Calculated properties

Calculations on InB3N4 in #25 with r2SCAN (remark: doubtful: the gap is so narrow that the bands may be crossed or inverted) yield a computed minimum vertical band gap of 0.080 eV.